Formula & Symmetry & Case & Theory & Result \\
\hline
Au1 Br3 Cl1 Fe1 & P1, triclinic & - & DFT (PBEsol) & calculated band gap E_g 0.9 eV \\
Be1 Cu2 F4 & I4̄2m, tetragonal & - & PET-MAD-S 1.6 (machine-learned potential) & formation energy from the elements -2.0 eV per atom \\
F7 Na3 Ru1 & Cm, monoclinic & keeping the Ag₃RuF₇ lattice & DFT (PBEsol) & highest spin moment of any atom 1.255 μB \\
PbSrPBr & R3m & +1.5% uniaxial strain along [1-100] & vdW-DF-cx & effective mass of electrons 0.29 m_e \\
Ni1 Y2 Zn1 & P2₁/m, monoclinic & under uniaxial strain of -1.6% in the [001] direction & MACE-MPA-0 (machine-learned potential) & cell volume per atom 22 Å³ per atom \\
B1 Mn6 Si2 & P6̄2m, hexagonal & FM & rMS-RPBEl & formation energy from the elements -0.3 eV per atom \\
Ni2Cu & P-3m1 & +0.75% biaxial strain in the (0001) plane & PET-OMat-S (machine-learned potential) & cell volume per atom 11 Å³ per atom \\
Cr1 N2 Zr1 & C2/m, monoclinic & uud state & r2SCAN meta-GGA & total magnetic moment per atom 0.2 μB per atom \\